Computed values

With r2SCAN + Boltzmann transport with a constant mean free path, we obtain for CaAuIn2 (Cmcm) (r2SCAN structure, axes a < c < b) (remark: this method missed its lab check) an ordinary Hall effect (OHE) coefficient in a weak a-axis magnetic field at 295 K (negative for electrons) of -2.25 ×10⁻¹⁰ m³/C, an ordinary Hall coefficient R0 at 295 K in a weak field parallel to b (negative for electron-like carriers) of 3.01 ×10⁻¹⁰ m³/C, a weak-field ordinary Hall constant at 295 K for a c-axis field (positive if hole-like) of 2.50 ×10⁻¹⁰ m³/C and a direction-averaged ordinary low-field Hall coefficient RH at 295 K (negative for electrons) of 1.08 ×10⁻¹⁰ m³/C.
Calculations on ScPdGa (Pnma, no. 62) (r2SCAN cell and atomic positions, with c > a > b) with LAK + Boltzmann transport with a constant mean free path (remark: the same calculation in r2SCAN missed its lab check; a component's sign depends on the scattering that is assumed; so anisotropic that a polycrystal's value can lie far from the mean) yield an ordinary Hall effect (OHE) coefficient in a weak a-axis magnetic field at 295 K (negative for electrons) of 3.83 ×10⁻¹⁰ m³/C, an ordinary Hall coefficient R0 at 295 K in a weak field parallel to b (negative for electron-like carriers) of -0.377 ×10⁻¹⁰ m³/C, a weak-field ordinary Hall constant at 295 K for a c-axis field (positive if hole-like) of -0.703 ×10⁻¹⁰ m³/C and a direction-averaged ordinary low-field Hall coefficient RH at 295 K (negative for electrons) of 0.918 ×10⁻¹⁰ m³/C.
With HSE06 + Boltzmann transport with a constant relaxation time, we obtain for CaBe2Ge2-type SrPd2Sb2 (cell and coordinates from the r²SCAN meta-GGA) (remark: the same calculation in r2SCAN missed its lab check on Hall coefficients for a constant mean free path; so anisotropic that a polycrystal's value can lie far from the mean) an ordinary Hall effect (OHE) coefficient in a weak a-axis magnetic field at 295 K (negative for electrons) of 1.15 ×10⁻¹⁰ m³/C, a weak-field ordinary Hall constant at 295 K for a c-axis field (positive if hole-like) of -1.82 ×10⁻¹⁰ m³/C and a direction-averaged ordinary low-field Hall coefficient RH at 295 K (negative for electrons) of 0.163 ×10⁻¹⁰ m³/C.
With r2SCAN + Boltzmann transport with a constant mean free path, we obtain for HfRhSn (P-62c, no. 190) (cell and coordinates from the r²SCAN meta-GGA) (remark: this method missed its lab check; so anisotropic that a polycrystal's value can lie far from the mean) an ordinary Hall effect (OHE) coefficient in a weak a-axis magnetic field at 295 K (negative for electrons) of -4.29 ×10⁻¹⁰ m³/C, a weak-field ordinary Hall constant at 295 K for a c-axis field (positive if hole-like) of -31.6 ×10⁻¹⁰ m³/C and a direction-averaged ordinary low-field Hall coefficient RH at 295 K (negative for electrons) of -13.4 ×10⁻¹⁰ m³/C.
With PBEsol + Boltzmann transport with a constant relaxation time, we obtain for CaMgPb (Pnma, no. 62) (r2SCAN cell and atomic positions, with c > a > b) (remark: the same calculation in r2SCAN missed its lab check on Hall coefficients for a constant mean free path; its Fermi surface is small, so slight doping could change this greatly) an ordinary Hall effect (OHE) coefficient in a weak a-axis magnetic field at 295 K (negative for electrons) of 22.5 ×10⁻¹⁰ m³/C, an ordinary Hall coefficient R0 at 295 K in a weak field parallel to b (negative for electron-like carriers) of 43.2 ×10⁻¹⁰ m³/C, a weak-field ordinary Hall constant at 295 K for a c-axis field (positive if hole-like) of 105 ×10⁻¹⁰ m³/C and a direction-averaged ordinary low-field Hall coefficient RH at 295 K (negative for electrons) of 56.9 ×10⁻¹⁰ m³/C.
Calculations on MgPd5P (P4/mmm, no. 123) (cell and coordinates from the r²SCAN meta-GGA) with r2SCAN + SOC + Boltzmann transport with a constant mean free path (remark: the same calculation in r2SCAN missed its lab check; the mean Hall coefficient's sign depends on the scattering that is assumed) yield an ordinary Hall effect (OHE) coefficient in a weak a-axis magnetic field at 295 K (negative for electrons) of 5.71 ×10⁻¹⁰ m³/C, a weak-field ordinary Hall constant at 295 K for a c-axis field (positive if hole-like) of 0.000 ×10⁻¹⁰ m³/C and a direction-averaged ordinary low-field Hall coefficient RH at 295 K (negative for electrons) of 3.80 ×10⁻¹⁰ m³/C.
Calculations on BaAl2Ge2 (I4/mmm, no. 139) (cell and coordinates from the r²SCAN meta-GGA) with HSE06 + Boltzmann transport with a constant mean free path (remark: the same calculation in r2SCAN missed its lab check) yield an ordinary Hall effect (OHE) coefficient in a weak a-axis magnetic field at 295 K (negative for electrons) of 28.3 ×10⁻¹⁰ m³/C, a weak-field ordinary Hall constant at 295 K for a c-axis field (positive if hole-like) of -3.22 ×10⁻¹⁰ m³/C and a direction-averaged ordinary low-field Hall coefficient RH at 295 K (negative for electrons) of 17.8 ×10⁻¹⁰ m³/C.
With LAK + Boltzmann transport with a constant mean free path, we obtain for L12 ScPd3 (cell and coordinates from the r²SCAN meta-GGA) (remark: the same calculation in r2SCAN missed its lab check) a weak-field ordinary Hall coefficient at 295 K of 2.80 ×10⁻¹⁰ m³/C.